Formula  Space group  System  Theory  Result
AgCuAl6  Cmmm  -  r²SCAN  density of states within about 0.2 eV of the Fermi level 0.285 states/eV per atom
VSi  P213  -  r²SCAN  energy of formation -0.5 eV per atom
Co5Pd  P-3m1  at a pressure of 5 GPa  r²SCAN  volume 11 Å³ per atom
AcAgOSe  P4/nmm  -  r²SCAN  lowest optical phonon at the zone centre (negative if imaginary) 41.35 cm⁻¹; mean electronic relative permittivity 6.349; long-wavelength refractive index (mean over directions) 2.520